Simulation summary

Within HSE06 on r2SCAN geometries, a Ga atom (bonded to 4 O; 3.87 Å from the defect) (the higher in coupling of 2 such) at interstitial H (charge -1; as H on metal; nearest metals Zn at 1.8 Å, In at 1.9 Å, Zn at 2.5 Å, In at 3.4 Å and Zn at 3.5 Å) in amorphous InGaZnO4 cooled from the melt at 3 K/ps (remark: such values missed their lab check; a learned potential made the glass; usually not the lowest form at this charge; includes a lasting rearrangement of the glass; the sign means little, as η is near 1) is found to have a ⁷¹Ga QCC (C_Q) of -17.4 MHz.

A Ga atom (neighbours O at 1.81, 1.87, 1.93 and 1.98 Å; H at 1.83 Å; nearest metal In at 3.01 Å; 1.83 Å from the defect) at an O vacancy holding one H (charge +1; as H on metal; the missing O was bonded to 1 In, 1 Ga and 2 Zn; nearest metals Ga at 1.8 Å, Zn at 2.0 Å, In at 2.1 Å, Zn at 2.7 Å and Zn at 3.0 Å) in In-Ga-Zn oxide (amorphous, 5:1:6 metal atomic ratio) was studied in HSE06 on r2SCAN geometries (remark: such values missed their lab check; a learned potential made the glass), where its ⁷¹Ga QCC (C_Q) equals 16.3 MHz and its η (EFG) equals 0.75.

Within DFT-r2SCAN, a Ga atom (bonded to 4 O; 2.39 Å from the defect) at interstitial H (charge +1; as a hydroxyl; nearest metals Ga at 2.4 Å, Ga at 2.5 Å, Ga at 2.5 Å, Ga at 2.7 Å and In at 3.2 Å) in In-Ga-Zn oxide (amorphous, 1:3:2 metal atomic ratio) (remark: such values missed their lab check; a learned potential made the glass) is found to have a ⁷¹Ga QCC (C_Q) of -17.6 MHz and a η (EFG) of 0.87.

Within r2SCAN with semicore states, a Ga atom (bonded to 4 O at 1.79 to 1.91 Å) in amorphous Ga2O3 (a-Ga2O3) (undefected host, quenched structure no. 1) (remark: such values missed their lab check; a learned potential made the glass) is found to have a ⁷¹Ga QCC (C_Q) of 22.8 MHz.